Computed values

1. TaW [No. 221]: EAM (force field) bulk modulus B$_{0}$ 243 GPa